* dititanium carbide, film with its surfaces parallel to the (100) planes, thickness ≈ 10 Å, Zr substituted for the outermost Ti: GGA-PBEsol density of states within about 0.2 eV of the Fermi energy 0.864 states/eV per atom, spin polarisation near the Fermi level 11.97 %, max. atomic spin moment m_s 0.092 μ_B
* tetragonal Sc3RhNi2 (P4/mmm), (101) surface plane, film thickness 9.0 Å: HSE (remark: doubtful) density of states within about 0.2 eV of the Fermi energy 0.439 states/eV per atom
* tetragonal RuIr2Cu2Al4 (I-4m2), (100) surface plane, film thickness 6.1 Å: HSE density of states within about 0.2 eV of the Fermi energy 0.278 states/eV per atom
* hexagonal V4ZnAlC2 (P-6m2): DFT-LDA density of states within about 0.2 eV of the Fermi energy 0.585 states/eV per atom
* β-molybdenum digermanide, (100) surface plane, film thickness 4.9 Å: r2SCAN+SOC density of states within about 0.2 eV of the Fermi energy 0.507 states/eV per atom
* tetragonal MgLa2Y (P4mm), (110) surface plane, film thickness 10.4 Å: r²SCAN density of states within about 0.2 eV of the Fermi energy 1.331 states/eV per atom
* PrCd2, film with its surfaces parallel to the (10-10) planes, thickness ≈ 9 Å, Pb substituted for the outermost Cd: DFT-LDA density of states within about 0.2 eV of the Fermi energy 3.149 states/eV per atom, spin polarisation near the Fermi level 85.37 %, max. atomic spin moment m_s 2.267 μ_B
* tetragonal Zr4TaN4 (I4/m): optPBE-vdW density of states within about 0.2 eV of the Fermi energy 0.319 states/eV per atom
* trigonal SrLa2 (P-3m1): GGA-PBEsol density of states within about 0.2 eV of the Fermi energy 1.569 states/eV per atom, average Fermi velocity 2.038 10⁵ m/s, G_H 10.74 GPa, Young's modulus (Voigt–Reuss–Hill average) 27.49 GPa, elastic stiffness c11 41.69 GPa, elastic stiffness c12 16.15 GPa
* tetragonal Y2ScAu2 (P4/mbm): r²SCAN density of states within about 0.2 eV of the Fermi energy 1.380 states/eV per atom
* tetragonal ErPd2Si2 (I4/mmm), (100) surface plane, film thickness 8.2 Å: GGA-PBEsol density of states within about 0.2 eV of the Fermi energy 1.823 states/eV per atom, spin polarisation near the Fermi level -68.34 %, max. atomic spin moment m_s 2.535 μ_B
* hexagonal NbV2 (P63/mmc), (10-10) surface plane, film thickness 4.4 Å: GGA-PBEsol density of states within about 0.2 eV of the Fermi energy 1.760 states/eV per atom
* tetragonal Mg2AuSn (P4/mmm), (110) surface plane, film thickness 9.2 Å: r²SCAN (remark: doubtful) density of states within about 0.2 eV of the Fermi energy 0.379 states/eV per atom
* tetragonal PdAuAgCu (P4mm): DFT-LDA density of states within about 0.2 eV of the Fermi energy 0.304 states/eV per atom, average Fermi velocity 8.682 10⁵ m/s
* tetragonal MgIrZn (I4mm): GGA-PBEsol density of states within about 0.2 eV of the Fermi energy 0.259 states/eV per atom, average Fermi velocity 7.453 10⁵ m/s, G_H 64.26 GPa, Young's modulus (Voigt–Reuss–Hill average) 162.7 GPa, elastic stiffness c11 186.9 GPa, elastic stiffness c12 112.4 GPa
* tetragonal HfAg3 (P4/nmm), (100) surface plane, film thickness 8.0 Å: SG4 density of states within about 0.2 eV of the Fermi energy 0.515 states/eV per atom